| formula | case | theory | remark | vibrational frequency in the harmonic approximation [cm⁻¹] |
|---|---|---|---|---|
| (101) surface of α-cristobalite SiO$_{2}$ with 4.9 Q³ silanols/nm² | band of the O-C stretch of CH2 bonded to C and O (mixed with the C-C stretch of CH3 bonded to C; one mode per cell) at the reacting site after the step O-H* + SiMe3(OEt) → O-SiMe2(OEt)* + CH4, 1.6 nm² per periodic cell | rev-vdW-DF2 | such values missed their lab check in r2SCAN+rVV10; the product may have lower forms | 1023 |
| a-InGaZnO$_{4}$ (6.9 OH/nm²) | band of the Mo-O stretch of O bonded to Ga and Mo (mixed with the Ga-O stretch of O bonded to Ga and Mo; one mode per cell) at the reacting site after the step O-H* + MoO2Cl2 → O-MoO2Cl* + HCl, 1.2 nm² per periodic cell | PBEsol | such values missed their lab check in r2SCAN+rVV10; one small patch, and a learned potential made the glass; the product may have lower forms | 819 |
| clean (100) face of silicon with p(2×2)-ordered buckled dimers | band of the rock of CH3 bonded to Si (the 3rd highest in wavenumber of 3 such; one mode per cell) at the reacting site after the step SiMe3(NMe2) → SiMe3* + NMe2*, 1.2 nm² per periodic cell | rev-vdW-DF2 | the product may have lower forms | 669 |
| (0001)-oriented β-Si$_{3}$N$_{4}$ with 6.0 NH$_{2}$ and 6.0 NH surface species per nm² | band of the antisymmetric N-H stretch of hydrogen-bonded NH2 bonded to Si (one mode per cell) at the reacting site after the step N-H* + Ru(EtCp)(dmpd) → N-Ru(EtCp)* + Hdmpd (dmpd = 2,4-dimethylpentadienyl), 1.5 nm² per periodic cell | PBEsol | such values missed their lab check in r2SCAN+rVV10; the product may have lower forms | 3415 |